Calculated properties

According to SevenNet-0 (machine-learned potential), LiNbO3-type zinc metagermanate has a volume of 10.0 Å^3/atom.

At the r2SCAN level, Ba2Mg4Au2ZnCd (P4mm, no. 99) (2 + 2 superlattice) shows a crystallographic density Dx of 5.940 g/cc, an average nearest-neighbor distance of 2.959 angstrom, a unit-cell parameter a of 4.556 angstrom, a unit-cell parameter c of 25.41 angstrom, an average nearest-neighbor distance around Zn (CN = 5) of 2.856 angstrom and an average nearest-neighbor distance around Cd (CN = 5) of 2.978 angstrom.